{"formula": "ferroelectric orthorhombic hafnium oxide", "case": "Si_Hf, charge state +1, total spin 1/2, approximate point group C1", "xc": "PBEsol on HSE06 geometries", "remark": "the electron may be partly the host's own", "net spin on all the Hf atoms [electrons]": -0.01, "net spin on all the O atoms [electrons]": 1.02, "net spin on all the Si atoms [electrons]": -0.01}
{"formula": "HZO", "sg": "Pc, No. 7", "case": "O_i, polar orthorhombic phase, alternating Hf/Zr (001) layers, charge state +1, S = 1/2, approximately C1 symmetry", "xc": "r2SCAN on HSE06 geometries", "remark": "this charge is never the stable one", "net spin on all the Hf atoms [electrons]": -0.01, "net spin on all the O atoms [electrons]": 1.01, "net spin on all the Zr atoms [electrons]": -0.01}